First-principles data

crystal & symmetry & case & functional & remark & result \\
\hline
La2Y2Mg2AlGa & P4mm & 1 + 1 superlattice & DFT-r2SCAN & - & N(E) within ~0.4 eV of EF 0.697 states/eV per atom \\
HgCu2SbS4 & I-42m & - & DFT-r2SCAN & - & formation energy -0.22 eV per atom \\
Ti2Fe4AlGa & Pmma & 2 + 2 superlattice & DFT-r2SCAN & doubtful & formation energy -0.16 eV per atom \\
SnGeSe4 & I-4 & 3 + 3 superlattice & GW (G₀W₀@r2SCAN) & - & median optical excitation energy 5.822 eV \\
B4SbAsP2 & Pm & 2 + 2 superlattice & PBEsol+D3(BJ) & doubtful: it includes the strain energy of another functional's geometry & formation energy -0.06 eV per atom \\
SrLaCuSTe2 & Cmcm & - & DFT-r2SCAN & - & electron effective mass 0.55 m0 \\
Mg2LaSmCu4 & P-6m2 & 1 + 1 superlattice & PBEsol+SOC & - & magnetization M 0.75 Bohr magnetons per atom \\
In4HgSeS2 & P2/m & - & DFT-PBEsol & - & N(E) within ~0.4 eV of EF 0.364 states/eV per atom \\
Ta4Pt4SiGe3 & Pm & - & PET-OMAD-S (machine-learned potential) & - & incompressibility 192 GPa \\
Ag3Al & Pmmn & - & OFR2 & - & N(E) within ~0.4 eV of EF 0.307 states/eV per atom \\
Sc2HfTl & P4/mmm & - & DFT-r2SCAN & - & calculated bandgap energy 0.00 eV \\
BaCu3Si & P4/nmm & - & vdW-DF-cx & - & calculated bandgap energy 0.00 eV \\